bare Ru(0001) versus amorphous Si2N2O with 1.7 NH2, 3.4 OH and 3.4 NH per nm², initial uptake of tricarbonyl(trimethylenemethane)ruthenium with no inhibitor, precursor at 10 Pa by transition-state theory on rev-vdW-DF2//r2SCAN+rVV10 (no better than guessing on published processes) (remark: this method missed its lab check on sticking probabilities; first steps on ideal surfaces, not a film's selectivity; one patch of a glass that a learned potential made; the limits are for a further step that takes 1 s or no time; the slab has a lower form; this approach missed its lab check on selectivity; uptake on Ru(0001) may be too high) -> minimum log10 ratio of the uptake rate on Ru(0001) to that on Si2N2O at 150 °C 10.3, minimum log10 ratio of the uptake rate on Ru(0001) to that on Si2N2O at 250 °C 9.3, minimum log10 ratio of the uptake rate on Ru(0001) to that on Si2N2O at 350 °C 8.5, upper bound on log10 of the uptake-rate ratio, Ru(0001) to Si2N2O, at 150 °C 15.0, upper bound on log10 of the uptake-rate ratio, Ru(0001) to Si2N2O, at 250 °C 14.7, upper bound on log10 of the uptake-rate ratio, Ru(0001) to Si2N2O, at 350 °C 13.0